DFT results

Formula & Symmetry & Case & Method & Remark & Result \\
\hline
niobium pentoxide & P1 & F_O, site 1a at 0.86 0.31 0.41 & r2SCAN with HSE06 band edges & further charges may be stable & donor ionization energy (+1/0) 0.38 eV \\
Co2 Ni4 Zr1 & I4/mmm & - & r2SCAN + SOC & - & MAE per unit volume -0.41 MJ/m³; anisotropy energy E_ani -0.11 meV per magnetic atom \\
Au1 Sc2 & Pnma & - & r²SCAN & - & lowest plasmon energy 12.27 eV \\
ekanite (Ca₂ThSi₈O₂₀) & - & at 300 K & r²SCAN & - & a-axis κph within one 100 nm crystallite 1.6 W/(m·K); lattice thermal conductivity κL of an individual 100 nm crystallite along the b axis 1.6 W/(m·K); c-axis lattice thermal conductivity of a single 100 nm grain 1.5 W/(m·K) \\
Rh2 Sn1 V1 & I4/mmm & - & r2SCAN0 & - & heat of formation -0.93 eV atom⁻¹ \\
Cu1 Ga4 Ir1 Sc2 & Amm2 & 193Ir nuclear gamma resonance (NGR) spectrum & r²SCAN & - & ΔEQ(Ir) 1.95 mm/s; main component Vzz of the EFG tensor at Ir 12.6 ×10²¹ V/m²; iridium electric field gradient (EFG) asymmetry parameter 0.18 \\
Ca5 Ge2 Sb2 & Cmce & - & r2SCAN+rVV10 & - & density of states at the Fermi level with spin-orbit coupling 0.22 per eV per atom \\
molybdenite (molybdenum disulfide) & P6₃/mmc & Hᵢ–Ti_Mo center & HSE06 & - & net magnetic moment of the defect with charge 0 1 μB; net magnetic moment of the defect with charge -1 0 μB \\